First-principles data

ordered W₀.₅Mo₀.₅SSe (space group Cm, #8) by r²SCAN+D3(BJ) → effective mass of electrons 0.57 m₀
NaO3Br (space group P213) by r2SCAN → effective mass of electrons 2.07 m₀
Li4Zn4AsP3 (space group P-43m) by r2SCAN → effective mass of electrons 0.30 m₀
Zr2PtSe2S4, sheet by GFN1-xTB (tight binding) (remark: doubtful) → effective mass of electrons 0.85 m₀